Simulation summary

According to HSE06 ΔSCF on r2SCAN+rVV10 geometries, a surface Al atom (bonded to 3 O, and to S of the adsorbate; level with the adsorbate-free surface's top heavy atom) beside reacted H2S (split into SH (on Al) and H (on O)) on clean amorphous Al<sub>2</sub>O<sub>3</sub> surface (coverage 0.90 × 10¹⁴ cm⁻²) (remark: its lab check passed, but had no case like this; one small patch, and a learned potential made the glass; its calibration, in a metal, may not carry over; other products may be lower) has an Al 2p3/2 BE (vs. E<sub>vac</sub> of the adsorbate-free surface, one-point calibration to experiment) of 79.54 eV.